HSE06 hybrid DFT gives a (11-20) slab of NaKPH (P3m1) (film thickness 7.4 Å) a computed direct band gap of 1.201 eV.

DFT (PBEsol) predicts that Mg2Cd2S3Se (Cm) has a computed direct band gap of 1.734 eV.

r²SCAN+rVV10 predicts that a (100) slab of CdCaBaAs2 (Cmc21) (film thickness 4.4 Å) has a computed direct band gap of 0.925 eV.

HSE06 hybrid DFT gives a (11-20) slab of Zn4HgTe5 (R3m) (film thickness 8.7 Å) a computed direct band gap of 2.163 eV.

HSE06 hybrid DFT gives PdRb2F3Br (Amm2) a computed direct band gap of 3.160 eV.

In experiments on bulk ZnO (P63mc), the band gap is 3.3 eV (298 K). DFT (PBEsol) gives a (010) slab of zinc oxide (Pbca) (film thickness 9.6 Å) a computed direct band gap of 1.260 eV.

HSEsol predicts that a (11-20) slab of ZnHgMg2S4 (P3m1) (film thickness 9.9 Å) has a computed direct band gap of 2.699 eV.

sX-LDA gives a (11-20) slab of BiCsSTe (R3m) (film thickness 13.0 Å) a computed direct band gap of 2.006 eV.